First-principles data

crystal; space group; system; method; result
HfSTe; No. 6; -; r2SCAN+D3(BJ); density of states within about 0.4 eV of the Fermi energy 0.120 states/eV per atom
Mg₂IrSi₂(100) surface; No. 127; 15.5 Å slab; r2SCAN+SOC; work function φ 4.1 eV